1. HfZrMo2N4 (P4/mmm): rVV10 (remark: doubtful: it includes the strain energy of another functional's geometry) energy of formation -0.93 eV/atom
2. half-Heusler IrTiSb: DFT-PBEsol energy of formation -0.81 eV/atom
3. MoTaNb (I4mm, No. 107): DFT-PBE energy of formation -0.12 eV/atom
4. WMo2Pt (P4/mmm): DFT-PBE energy of formation -0.07 eV/atom
5. ordered LaAs₀.₇₅P₀.₂₅ (Pm3̄m, No. 221): PET-OMAD-S (machine-learned potential) energy of formation -1.39 eV/atom
6. MoTiC (I4̄m2, No. 119): DFT-PBE energy of formation -0.43 eV/atom
7. YPtAs (F-43m): DFT (r2SCAN) energy of formation -1.28 eV/atom
8. WTaN₂ (P6̄m2, No. 187): DFT-PBEsol energy of formation -0.78 eV/atom
9. Ti₂HfN₃ (I4/mmm, No. 139): DFT (r2SCAN) energy of formation -1.91 eV/atom
10. HfSiC2 (P-4m2): DFT (LDA) energy of formation 0.01 eV/atom
11. Ti2Mg (P63/mmc): DFT-PBEsol energy of formation 0.30 eV/atom
12. ordered W₀.₅Mo₀.₅Ge₀.₅Si₀.₅ (P3m1, No. 156): DFT-PBEsol energy of formation -0.12 eV/atom